Computed values

When La4C3 (I-43d) is calculated with r2SCAN, the formation energy is -0.10 eV per atom. We ran derived from AMSET without the carriers' screening of phonons (r2SCAN's bands fitted to HSE06's, with spin-orbit coupling), and from the phonons' Boltzmann equation (r2SCAN) on MgCd2ZnO4 (Imma) and found that its peak figure of merit with electrons at 600 K for the lattice scaled from 300 K is 0.050. We ran r2SCAN on GaSbO4 (I41md) and found that its volume is 10.8 Å³ per atom. We ran HSEsol on NaCaBrCl4 (Pnma) and found that its magnetic moment is 0.00 μB per atom. We ran r2SCAN on ZrTiN2 (R-3m) and found that its formation energy is -1.89 eV per atom. When RaBaSrPbTe4 (Pmma) is calculated with r2SCAN+rVV10, the formation energy is -1.63 eV per atom. When ScCuBe4 (Cmmm) is calculated with r2SCAN, the phonon-limited resistivity at 300 K is 10.8 μΩ cm. We ran time-dependent r2SCAN on LiNbIr8 (Cm) and found that its main peak of electron energy loss by TDDFT is 30.5 eV. When NdHf3S6 (001) (I41/amd) is calculated with r2SCAN, the surface energy is 0.54 J/m². Experimentally, NaVO3 (C2/c) has a formation enthalpy of -1151 kJ/mol, or -2.3868 eV/atom (298 K). We ran r2SCAN on NaVO3 (R3c) and found that its formation energy is -2.46 eV per atom. When the (112) surface of Ca6FeN5 (Pnma) is calculated with r2SCAN, the surface energy is 0.84 J/m². When BaCaAg10 (P6/mmm) is calculated with PBEsol, the density is 8.32 g/cm³, the energy above competing phases is 9 meV/atom and the states at Fermi level is 0.47 per eV per atom.